We ran DFT-HSE06 on K7CaLu2B15O30 in R32, rhombohedral and found that its computed minimum vertical gap between the valence and conduction bands is 6.23 eV, its bandgap calculated with spin–orbit coupling (SOC) is 6.18 eV and its computed lowest direct bandgap including spin-orbit interaction is 6.21 eV.

When MnFeV4O12 in C2, monoclinic is calculated with DFT-HSE06, the computed minimum vertical gap between the valence and conduction bands is 1.96 eV.

We ran DFT-HSE06 on Na2AcIO6 in P21/c, monoclinic and found that its computed minimum vertical gap between the valence and conduction bands is 4.83 eV, its bandgap calculated with spin–orbit coupling (SOC) is 4.43 eV and its computed lowest direct bandgap including spin-orbit interaction is 4.84 eV.

We ran DFT-HSE06 on SrVSbO6 in P-31c, trigonal and found that its computed minimum vertical gap between the valence and conduction bands is 3.28 eV, its bandgap calculated with spin–orbit coupling (SOC) is 3.24 eV and its computed lowest direct bandgap including spin-orbit interaction is 3.27 eV.

We ran DFT-HSE06 on NaTlSiO4 in Pnma and found that its computed minimum vertical gap between the valence and conduction bands is 2.96 eV, its bandgap calculated with spin–orbit coupling (SOC) is 2.90 eV and its computed lowest direct bandgap including spin-orbit interaction is 2.96 eV.

We ran DFT-HSE06 on Mg2Hg2SF6 in Fd-3m, cubic and found that its computed minimum vertical gap between the valence and conduction bands is 4.50 eV, its bandgap calculated with spin–orbit coupling (SOC) is 4.19 eV and its computed lowest direct bandgap including spin-orbit interaction is 4.29 eV.

We ran DFT-HSE06 on Ba2AsN2 in C2/m, monoclinic and found that its computed minimum vertical gap between the valence and conduction bands is 1.26 eV.

We ran DFT-HSE06 on MgCuP in Pnma and found that its computed minimum vertical gap between the valence and conduction bands is 1.44 eV and its bandgap calculated with spin–orbit coupling (SOC) is 0.49 eV.

When La6RhCl11 in C2/m is calculated with DFT-HSE06, the computed minimum vertical gap between the valence and conduction bands is 1.41 eV and the bandgap calculated with spin–orbit coupling (SOC) is 1.30 eV.

We ran DFT-HSE06 on MgGeF6·6H2O in P21/c, monoclinic and found that its computed minimum vertical gap between the valence and conduction bands is 7.22 eV and its bandgap calculated with spin–orbit coupling (SOC) is 7.22 eV.

We ran DFT-HSE06 on C6H14N4O6Zn in P-1, triclinic and found that its computed minimum vertical gap between the valence and conduction bands is 6.59 eV and its bandgap calculated with spin–orbit coupling (SOC) is 6.57 eV.

We ran DFT-HSE06 on SrScH5 in C2/c, monoclinic and found that its computed minimum vertical gap between the valence and conduction bands is 3.27 eV and its bandgap calculated with spin–orbit coupling (SOC) is 2.56 eV.

When PaBr5 in P21/c, monoclinic is calculated with DFT-HSE06, the computed minimum vertical gap between the valence and conduction bands is 3.08 eV, the bandgap calculated with spin–orbit coupling (SOC) is 2.91 eV and the computed lowest direct bandgap including spin-orbit interaction is 2.93 eV.

We ran DFT-r2SCAN on Pa(SeO3)2F in C2/c, monoclinic and found that its computed minimum vertical gap between the valence and conduction bands is 3.09 eV and its bandgap calculated with spin–orbit coupling (SOC) is 2.88 eV.

We ran DFT-HSE06 on LiAgInF6 in P42nm, tetragonal and found that its computed minimum vertical gap between the valence and conduction bands is 2.64 eV.

When BaSnI4 in C2/m, monoclinic is calculated with DFT-HSE06, the computed minimum vertical gap between the valence and conduction bands is 3.00 eV, the bandgap calculated with spin–orbit coupling (SOC) is 2.61 eV and the computed lowest direct bandgap including spin-orbit interaction is 2.83 eV.

When CaBi2O5 in Pbca, orthorhombic is calculated with DFT-r2SCAN, the computed minimum vertical gap between the valence and conduction bands is 1.03 eV and the bandgap calculated with spin–orbit coupling (SOC) is 1.05 eV.

We ran DFT-HSE06 on Tl2PbCl2F2 in I4/mmm, tetragonal and found that its computed minimum vertical gap between the valence and conduction bands is 3.66 eV, its bandgap calculated with spin–orbit coupling (SOC) is 3.12 eV and its computed lowest direct bandgap including spin-orbit interaction is 3.12 eV.

We ran DFT-HSE06 on C8H14I2N2 in Cmce, orthorhombic and found that its computed minimum vertical gap between the valence and conduction bands is 1.73 eV, its bandgap calculated with spin–orbit coupling (SOC) is 1.60 eV and its computed lowest direct bandgap including spin-orbit interaction is 1.60 eV.

We ran DFT-HSE06 on Al3(PO4)2F3·7H2O in P-1 and found that its computed minimum vertical gap between the valence and conduction bands is 7.34 eV and its bandgap calculated with spin–orbit coupling (SOC) is 7.27 eV.

We ran DFT-HSE06 on C13H14Cl2CoN2 in P21/m, monoclinic and found that its computed minimum vertical gap between the valence and conduction bands is 4.06 eV.

We ran DFT-HSE06 on Nd3TaO7 in Cmcm, orthorhombic (remark: 4f levels left out) and found that its computed minimum vertical gap between the valence and conduction bands is 4.97 eV, its bandgap calculated with spin–orbit coupling (SOC) is 4.91 eV and its computed lowest direct bandgap including spin-orbit interaction is 4.91 eV.

We ran DFT-HSE06 on Cs3Au3As2 in R-3m and found that its computed minimum vertical gap between the valence and conduction bands is 1.95 eV, its bandgap calculated with spin–orbit coupling (SOC) is 1.75 eV and its computed lowest direct bandgap including spin-orbit interaction is 1.92 eV.

When Na2Zn2TeO6 in C2/m, monoclinic is calculated with DFT-HSE06, the computed minimum vertical gap between the valence and conduction bands is 4.01 eV, the bandgap calculated with spin–orbit coupling (SOC) is 3.89 eV and the computed lowest direct bandgap including spin-orbit interaction is 4.01 eV.

We ran DFT-HSE06 on LuAgS2 in I41/amd, tetragonal and found that its computed minimum vertical gap between the valence and conduction bands is 3.50 eV and its bandgap calculated with spin–orbit coupling (SOC) is 1.74 eV.

When Ba4GeAs4 in P-43n is calculated with r2SCAN+rVV10, the computed minimum vertical gap between the valence and conduction bands is 1.12 eV.

We ran r2SCAN+rVV10 on Tl2PrSmS4 in P2/m, monoclinic (remark: 4f levels left out) and found that its computed minimum vertical gap between the valence and conduction bands is 1.80 eV, its bandgap calculated with spin–orbit coupling (SOC) is 1.67 eV and its computed lowest direct bandgap including spin-orbit interaction is 1.79 eV.

We ran DFT-HSE06 on Eu2TeI2 in P-3m1 and found that its computed minimum vertical gap between the valence and conduction bands is 2.15 eV.

When SrBe2N2 in I4/mcm, tetragonal is calculated with GW (G₀W₀@r2SCAN), the computed minimum vertical gap between the valence and conduction bands is 3.73 eV, the VBM quasiparticle weight Z is 0.77, the renormalisation factor Z at the conduction-band minimum is 0.83, the bandgap calculated with spin–orbit coupling (SOC) is 3.58 eV and the computed lowest direct bandgap including spin-orbit interaction is 3.74 eV.

We ran DFT-HSE06 on Mn2VBr6 in C2/m, monoclinic and found that its computed minimum vertical gap between the valence and conduction bands is 3.55 eV.

We ran DFT-HSE06 on Na2LiAcBr6 in R3, rhombohedral and found that its computed minimum vertical gap between the valence and conduction bands is 5.78 eV, its bandgap calculated with spin–orbit coupling (SOC) is 5.61 eV and its computed lowest direct bandgap including spin-orbit interaction is 5.61 eV.

When Hg2GeSiAs4 in I-4 is calculated with GW (G₀W₀@HSE06), the computed minimum vertical gap between the valence and conduction bands is 0.11 eV, the VBM quasiparticle weight Z is 0.75 and the renormalisation factor Z at the conduction-band minimum is 0.76.